B2 AlCo, +2% biaxial strain in the (111) plane by HSE03 -> mean atomic volume 11.5 A^3/atom
ZnMg2O3 (Immm) by HSE12s -> calculated energy gap 3.29 eV
gamma-InSe (R3m), +3.38% shear strain between [1-100] and [11-20] by HSE06+D3 -> mean nearest-neighbour (NN) spacing 2.631 Å, min. In–1NN distance 2.630 Å, largest In–ligand distance in the first coordination shell 2.788 Å
ordered Mg0.4Cd0.6Se0.4Te0.6 (Imm2), at 4 GPa by r²SCAN -> calculated energy gap 1.76 eV
ordered Mg0.75Zn0.25Se0.5Te0.5 (R3m) by GGA-PBEsol -> ΔHf -0.89 eV atom⁻¹
AlMoC (P4/nmm), on the lattice of NbAlC by TM -> average DOS within approximately ±0.2 eV of the Fermi level 0.490 states/eV per atom
HgNa2SiS2Se2 (Fmm2) by r²SCAN -> calculated minimum vertical band gap 1.524 eV
ordered Cd0.75Zn0.25Te0.75S0.25 (Pmm2), -1% uniaxial strain along [001] by Stillinger-Weber (force field) -> mean atomic volume 29.9 A^3/atom
AgNa2F3 (Immm) by GGA-PBEsol (remark: without LO-TO splitting) -> highest Γ-point phonon frequency 285 1/cm
SnCdPbSe3 (P3m1) by PET-OMAD-S (machine-learned potential) -> ΔHf -0.48 eV atom⁻¹
ZnCd2STe2 (I-4m2) by GGA-PBEsol -> ΔHf -0.45 eV atom⁻¹
ordered Ga1.5Al0.5Se0.5Te1.5S (Cm) by r²SCAN -> calculated energy gap 0.24 eV
Rh3Ru (Pmmm) by BEEF-vdW -> average DOS within approximately ±0.2 eV of the Fermi level 1.290 states/eV per atom
ZrSc2MgN4 (I-42m) by LDA -> calculated energy gap 2.27 eV
Ga2AgSc3 (P4/mmm) by rVV10 -> calculated energy gap 0.00 eV
BaCaW2O8 (I-4) by PET-MAD-S 1.6 (machine-learned potential) -> bulk modulus K 74 GPa